Computed values

| Crystal | Space group | System | Theory | Remark | Result |
|---|---|---|---|---|---|
| amorphous Ni60Nb40 with one Nb atom replaced by Bi | - | mean of the per-site values | DFT (r2SCAN) | not checked against measurements; a learned potential made the glass; only 2 sites gave a value; sites were chosen for an easy hop of the host's atom | barrier to hop into a neighbouring Nb vacancy 0.37 eV |
| In-P hydrolysis step in acidic wet etching of InP (modeled by the In(OH)2(H2O)-PH2 cluster) with aqueous H3O⁺ | - | no further explicit solvent waters, etchant at 1 M, hydrolysis pathway | PBE0-D3(BJ)/SMD//B3LYP-D4 | this method missed its lab check; the metal has fewer neighbors than in many solids, so may react far more easily than its film; the metal may hold too few waters; with so few waters the barrier may be far off; ωB97M-V's barriers on metals are below measured ones | Gibbs energy barrier at 25 °C (largest rise from the reactants or any minimum reached first) 96.9 kJ/mol; log10 of the Eyring rate per bond in s⁻¹ (25 °C, 1 mol/L of etchant) -4.2 |
| LiNbO3-type LiTaO3 | - | point defect Ce_Ta | G0W0 from r2SCAN + r2SCAN relaxation energies | less sure for a partly filled d or f shell; the host's gap is unsure; a doubtful quasiparticle; not converged with the cell's size; not checked against measurements | transition level above valence band (+1/-1) 1.04 eV |
| the transition state of the gas-phase oxidative addition RhCl3 + HBr → RhHBrCl3 | - | triplet path | ωB97X-D3(BJ) | - | magnitude of the imaginary frequency 628 cm-1; total Hirshfeld charge on the first reactant's atoms 0.04 e; net spin population on the first reactant's atoms 2.00 |
| CH3 on the Al/Sc-terminated (111) surface of Al3Sc at an initial Cl coverage of 8.6 atoms nm⁻² | - | supercell area of 1.16 nm² | rev-vdW-DF2 | - | net Bader charge on the adsorbate -0.68 e; work function change on adsorption -0.13 eV; highest harmonic wavenumber of the adsorbate 3047 cm-1 |
| indium zinc oxide (amorphous, 1 In per 5 Zn) | - | O atom (bonded to 1 In and 3 Zn at 1.96 to 2.11 Å), sample 3, generated by quenching, no defect introduced | r2SCAN with semicore states | such values missed their lab check; a learned potential made the glass | quadrupole coupling C_Q of ¹⁷O -2.66 MHz |
| gallium zinc oxide (amorphous, 1 Ga per 1 Zn) | - | Zn atom (bonded to 4 O; 3.53 Å from the defect) at interstitial H (charge -1; as a hydroxyl; nearest metals Zn at 2.4 Å, Zn at 2.5 Å, Ga at 2.6 Å, Ga at 2.7 Å and Zn at 2.7 Å) | LAK on r2SCAN geometries | such values missed their lab check; a learned potential made the glass; metals trap two of the electrons; includes a lasting rearrangement of the glass | quadrupole coupling C_Q of ⁶⁷Zn 12.8 MHz |
| CH3CH2I* → C2H5* + I* on Ir(111) precovered with 4.8 I/nm² | - | supercell area of 1.03 nm² | r2SCAN+rVV10//rev-vdW-DF2 | not checked against measurements | reaction energy (each species adsorbed separately) -0.75 eV |
| (2×2)-O/Ru(0001) (0.25 ML, hcp hollow) | - | C atom (bonded to 3 H and C) of intact adsorbed HNEtMe, coverage 0.99 × 10¹⁴ cm⁻² | PBEsol ΔSCF on r2SCAN+rVV10 geometries | not checked against measurements; the hole is probably overscreened in this small cell | core-level C 1s binding-energy shift (relative to C bonded to 3 H and C in gaseous HNEtMe, after adding the adsorbate-free surface's work function) -0.10 eV |
| Cu(100) with adsorbed Si2H6 and no other surface species or termination layer | - | associative (non-dissociative) adsorption at 0.99 nm⁻² | r2SCAN+rVV10 | at best metastable, as a reacted form is lower in r2SCAN+rVV10 | shortest bond from adsorbate Si to surface Cu 2.37 Å; shortest bond from adsorbate H to surface Cu 1.62 Å; largest change in Si-H bond length on adsorption 0.190 Å; largest change in Si-Si bond length on adsorption -0.009 Å |
| the reactant complex of the gas-phase addition WOCl4 + HCOOH → W(HCOO)(OH)Cl4 | - | singlet | r2SCAN-D4//ωB97X-D3(BJ) | not checked against measurements | enthalpy at 298 K relative to the separated reactants -68.2 kJ/mol |
| amorphous phase of In-Ga-Zn-O with 1:2:1 cation stoichiometry | - | O atom (bonded to 1 In, 1 Ga and 1 Zn; 2.64 Å from the defect) at an O vacancy holding one H (charge +1; as H on metal; the missing O was bonded to 1 In and 2 Ga; nearest metals Ga at 1.9 Å, In at 2.1 Å, Ga at 2.4 Å, Zn at 2.8 Å and In at 3.6 Å) | DFT (r2SCAN) | not checked against measurements; a learned potential made the glass; without the cell's charged background, about 0.2 eV higher per unit of positive charge; with the core hole its sign may differ | initial-state O 1s binding-energy shift (relative to its element's mean in the defect-free film) 0.30 eV; initial-state O 1s binding-energy shift (relative to the same atom without the defect) 0.20 eV |
| gas-phase dissociation MoCl5(NiPr2)⁺ (rearranged) → MoCl5 + NiPr2⁺ (rearranged) | - | - | ωB97M-V//ωB97X-D3(BJ) | not checked against measurements; the ion is at best metastable | dissociation energy at 0 K -2.63 eV |
| aniline adsorbed on GaN(10-10), with one NH2 on each top Ga and one H on each top N | - | associative (non-dissociative) adsorption at 1.01 nm⁻² | r2SCAN+rVV10 | - | shortest hydrogen bond (N-H···N, from the adsorbate's H to the acceptor) 1.96 Å; largest change in N-H bond length on adsorption 0.020 Å |
| reaction Al(Me-amd)* → Al* + Me-amd* on Al/Cu-terminated θ-CuAl2(101) | - | Me-amd: N,N'-dimethylacetamidinate | rev-vdW-DF2 | - | Al-N distance in the transition state (breaking bond) 2.39 Å; magnitude of the transition state's imaginary frequency (rigid slab) 75 cm-1; net Bader charge on the adsorbate in the transition state -0.61 e; zero-point correction to the forward barrier -0.02 eV |
| interstitial H in amorphous In-Mg oxide (In:Mg = 5:1) | - | 145-atom sample no. 5 | HSE06 (relaxed in HSE06) | a learned potential made the glass; the activation energy is too high, to judge by measurements on In-Ga-Zn oxides | long-range migration barrier from the deepest site (charge +1) 0.99 eV |
| H2 dissociation (H2* → 2 H*) on Mo(110) with 2.3 preadsorbed acac ligands per nm² | - | 1.75 nm² cell, acac: acetylacetonate | RPBE//rev-vdW-DF2 | the layer has a lower arrangement that the search missed | activation barrier from the adsorbed reactant 0.02 eV; reverse activation barrier from the separately adsorbed products 0.76 eV; energy of the transition state relative to the gas-phase reactant -0.05 eV |
| 4H-SiC | P6_3mc, no. 186 | B_C–F_i center, 4H host, defect with charge +2 and Cs point-group symmetry | PBEsol at r2SCAN's lattice | - | bond length B-F (at the defect) 1.405 Å |
| intermediate in the aqueous cleavage of the Si-O bond of Si(OH)3-OH by acid hydrolysis with H3O⁺ | - | 2 further explicit waters, etchant at 1 mol/L, associative path; at this point: adduct | ωB97M-V/SMD//B3LYP-D4 | - | Si-O Wiberg bond order (bond to the leaving group) 0.41; intrinsic atomic orbital charge on the central Si 1.91 e; intrinsic atomic orbital charge on the leaving O -0.70 e |
| the aqueous cleavage of the Si-H bond of SiH(CH3)2-H (a cluster model of hydrogen-rich SiC or SiCO) by HF2⁻ | - | 3 further explicit waters, etchant at 1 mol/L, direct path with no adduct | B3LYP-D4/C-PCM | this method missed its lab check | Gibbs energy rise at 25 °C (between the two points that set ωB97M-V's barrier) 99.9 kJ/mol |
| an O vacancy with added H near the interface of Si4O5N2 on Si(001) | - | 1.5 Å into the amorphous Si4O5N2 from interface 1 | hybrid DFT (HSE06) | one site in one model; shallow levels aren't counted; the passivant doesn't stay bonded at the defect | stable charge with the Fermi level at the VBM of Si 1 e; stable charge with the Fermi level at the CBM of Si -1 e |
| the aqueous cleavage of the Si-N bond of SiF3-NHCH3 (a cluster model of SiCN) by F⁻ | - | 3 further explicit waters, etchant at 1 mol/L, associative path | r2SCAN-D4/SMD//B3LYP-D4 | this method missed its lab check; in ωB97M-V/SMD it lies below a neighboring minimum, so is no barrier from that side | Gibbs energy of the second transition state relative to the separated reactants (Si-O forms, 25 °C) 8.2 kJ/mol; Gibbs energy of the third transition state relative to the separated reactants (3 H transfers, 25 °C) -5.7 kJ/mol |
| hydroxylated monoclinic (-111) HfO2 with surface densities of 2.3 × 10¹⁴ cm⁻² terminal OH, 2.3 × 10¹⁴ cm⁻² bridging OH and 2.3 × 10¹⁴ cm⁻² H2O | - | surface Hf atom (bonded to 6 O, and to F of the adsorbate; 2.4 Å below the adsorbate-free surface's top heavy atom) beside reacted HF (split into F (on Hf) and H (on O)), coverage 0.76 × 10¹⁴ cm⁻² | r2SCAN on r2SCAN+rVV10 geometries | other products may be lower | Bader charge of Hf (ground state) 2.67 e; Bader charge of Hf (with the core hole, counting its charge) 2.82 e |
| cubic Sc2O3 | Ia-3, no. 206 | Al_Sc–H_i center, charge +1, C1 symmetry, local vibrational mode: the 2nd highest of 3, a bend or wag of H across its bond to O | PBEsol at r2SCAN's lattice | - | harmonic wavenumber 1074 cm-1 |
| amorphous phase of In-Ga-Zn-O with 10:1:1 cation stoichiometry | - | O atom (bonded to 3 In and 1 Zn; 2.76 Å from the defect) at interstitial H (charge -1; as H on metal; nearest metals In at 1.7 Å, Zn at 2.2 Å, Ga at 3.0 Å, In at 3.1 Å and In at 3.5 Å) | DFT (r2SCAN) | such values missed their lab check; a learned potential made the glass; usually not the lowest form at this charge; includes a lasting rearrangement of the glass; the sign means little, as η is near 1 | quadrupole coupling C_Q of ¹⁷O 1.82 MHz; field-gradient asymmetry η 0.92 |
| tetragonal SrTiO3 | - | Al_Ti–H_i center, charge 0, C1 but nearly Cs symmetry, atom: the defect's H, with 1 O, 1 Ti and 2 Sr as neighbours | DFT (r2SCAN) | the perfect host has unstable modes in r2SCAN | distance H···O (to the nearest acceptor that the O-H faces) 1.93 Å; distance O···O (to the nearest acceptor that the O-H faces) 2.7 Å; angle O-H···O (to the nearest acceptor that the O-H faces) 135 degrees |
| Sr:Hf0.5Zr0.5O2 in the antipolar Pbca phase, 3.12 cation% Sr, with compensating V_O on 1.56% of O sites | - | Zr16Hf15SrO63 SQS supercell, one configuration, matched to the polar phase's (001) plane at -3% biaxial strain, own lowest-energy orientation | DFT (PBEsol) | not checked against measurements | computed band gap (counting any defect levels) 3.94 eV |
| zinc-blende Ge0.5Si0.5 | - | point defect Rh_Ge, ordered structure, neutral charge state with 1 unpaired electron, defect concentration 1×10²⁰ cm⁻³ | r2SCAN + T-matrix and Boltzmann transport | this method missed its lab check; leaves out scattering by the defect's spin or reorientation; rough, as its electronic state depends on the k-points; the real, disordered material conducts heat much less well | mean phonon-defect scattering rate (0.5 THz) 0.26 ns⁻¹; mean phonon-defect scattering rate (1 THz) 8.9 ns⁻¹; mean phonon-defect scattering rate (1.5 THz) 350 ns⁻¹; mean phonon-defect scattering rate (2 THz) 90 ns⁻¹; mean phonon-defect scattering rate (3 THz) 74 ns⁻¹; mean phonon-defect scattering rate (4 THz) 68 ns⁻¹ |
| amorphous SnO2 | - | reaction Sn-O + HCl → Sn-Cl + H-O of one molecule with one Sn-O bond, at one 1.97 Å bond picked for a low product, with the attacked Sn bonded to 5 O, and the leaving O to 2 Sn at an angle of 142° to the bond | PBE0-D3(BJ) on r2SCAN+rVV10 geometries | the same calculation in r2SCAN+rVV10 missed its lab check on reaction energies; a learned potential made the glass; other bonds change too; the search is unsure in glasses with a metal; the molecule falls apart with no barrier; the attacked bond doesn't fully break | reaction energy (from the free gas and the empty glass, negative if favourable) -0.72 eV |
| elementary step TiBr4* → TiBr3* + Br* on Al3Ti(110) (Al termination) with CH3 pre-adsorbed at 7.1 per nm² | - | supercell area of 1.4 nm² | harmonic transition-state theory on optB88-vdW//rev-vdW-DF2 | the same calculation in rev-vdW-DF2 missed its lab check on clean surfaces' barriers; the layer has a lower arrangement that the search missed; the search may have missed a lower arrangement of the layer; the layer is metastable; getting through the layer probably has a higher barrier; may be too fast, as any rise to the separated fragments isn't counted | log10 of the reaction probability per collision from the gas (300 °C, if the layer doesn't block it) -13.0 |
| H2SO4-promoted Si–N hydrolysis of the silicon nitride model cluster Si(NH2)2(OH)-NHSiH3 in water | - | extra explicit H2O: 3, etchant: 1 mol/L, preassociated, mechanism: associative | ωB97M-V/C-PCM//B3LYP-D4 | this method missed its lab check | Gibbs energy of the fourth transition state relative to the separated reactants (H transfer, 25 °C) -51.3 kJ/mol; Gibbs energy of the fourth intermediate relative to the separated reactants (adduct, 25 °C) -62.2 kJ/mol |
| wurtzite ZnO | P6_3mc, no. 186 | point defect Co_Zn, neutral defect with 3 unpaired electrons, concentration 1 × 10²⁰ cm⁻³, T = 300 K, RTA | r2SCAN + T-matrix and Boltzmann transport | this method missed its lab check; leaves out scattering by the defect's spin or reorientation; the change in the bonds probably reaches beyond the atoms calculated | phonon frequency (below which 50% of the heat is carried) 2.2 THz; phonon mean free path (below which 50% of the heat is carried) 110 nm |